Si: the Si(001) surface with 1 Cl, 1 Ge and 3 H added, structure 973bad
functional: PBEsol
energy from the start: -0.38 eV